DFT results

Q: What does r2SCAN meta-GGA give for Na3LiMnO3 (Cc, monoclinic)?
A: The largest on-site spin moment is 4.290 Bohr magnetons.

Q: What does PET-OMAD-S (machine-learned potential) give for In4GaSb5 (Imm2, orthorhombic)?
A: The lowest ω_opt(Γ) (< 0 if imaginary) is 33.90 cm-1.

Q: What does RPBE give for a sheet of SnPt3S2Se6 (+1.6% uniaxial strain along a shortest lattice vector, other dimensions held)?
A: The ionisation energy is 5.46 eV.

Task: estimate the MACE-MPA-0 (machine-learned potential) result for TiMoN2 (P-3m1, trigonal) (5 GPa).
Answer: lowest ω_opt(Γ) (< 0 if imaginary) 177.2 cm-1